DFT results

## ScNiBi2 (#129)
HSE06 hybrid DFT results
density of states within about 0.2 eV of the Fermi energy: 0.404 states/eV per atom

## Mn4Pt5 (#139)
DFT (PBEsol) results
density of states within about 0.2 eV of the Fermi energy: 0.802 states/eV per atom
spin polarisation of the electronic states near the Fermi level: 13.58 %
maximum local spin moment: 3.594 Bohr magnetons

## WPt3 (#123)
DFT (PBEsol) results
density of states within about 0.2 eV of the Fermi energy: 0.722 states/eV per atom
mean magnitude of the group velocity on the Fermi surface: 5.508 10⁵ m/s

## CrBrI2 (#63)
SevenNet-l3i5 (machine-learned potential) results
remark: not the ground state; doubtful: it includes the strain energy of another functional's geometry
structural energy difference relative to the Ama2 form: -18.69 meV per atom

## TiWMn4 (F-43m)
MACE-MPA-0 (machine-learned potential) results
lowest zone-center optical phonon frequency (negative if imaginary): 78.32 cm⁻¹

## KAuCl4 (potassium chloroaurate) (#15), constrained to the RbAuCl4 lattice
DFT-LDA results
harmonic average of the effective mass of holes over crystal directions: 2.772 m_e

## AlB6N7 (#146)
r2SCAN meta-GGA results
ΔEf: -1.3 eV/atom

## Mg2CdZnS4 (#156)
DFT (PBEsol) results
lowest zone-center optical phonon frequency (negative if imaginary): 39.55 cm⁻¹
average ε∞: 5.040
long-wavelength refractive index n∞ averaged over polarisation directions: 2.245

## Mg2TiPb (#123), constrained to the Mg2TiHg lattice
PBEsol+SOC results
density of states within about 0.2 eV of the Fermi energy: 0.599 states/eV per atom
mean magnitude of the group velocity on the Fermi surface: 3.709 10⁵ m/s

## W2Ir3Co3 (#187), +1.5% equibiaxial strain in (11-20)
mBEEF results
density of states within about 0.2 eV of the Fermi energy: 0.426 states/eV per atom
spin polarisation of the electronic states near the Fermi level: -3.22 %
maximum local spin moment: 1.453 Bohr magnetons

## BiGaSeO6 (#149), constrained to the BiGaTeO6 lattice
HSE06 hybrid DFT results
average nearest-neighbor distance: 1.912 Å
⟨dNN⟩ (Se site, 6-fold coordination): 1.822 Å

## Ga2SeTe2 (Imm2), +1.5% uniaxial strain along [100]
DFT (PBEsol) results
remark: doubtful
harmonic average of the effective mass of holes over crystal directions: 0.280 m_e

## B4P3As (#160)
DFT (PBEsol) results
compression modulus: 162 GPa

## MgHg2S3 (#8), chemically ordered, Cm
r2SCAN meta-GGA results
average volume per atom: 25 A^3/atom

## IrCo2 (Fd-3m)
PBEsol+DMFT results
maximum long-time d-shell magnetic moment in the paramagnetic phase: 0.593 Bohr magnetons
max. d-shell μ_inst: 1.579 Bohr magnetons
quasiparticle mass enhancement: 1.708

## TeSe3O (#1), +1.5% uniaxial strain parallel to [010]
DFT (PBEsol) results
lattice parameter a: 4.048 Å
cell length b: 6.334 Å
lattice constant c: 9.731 Å
calculated density: 5.233 g cm⁻³
average nearest-neighbor distance: 2.246 Å
d_min(O–first shell): 1.992 Å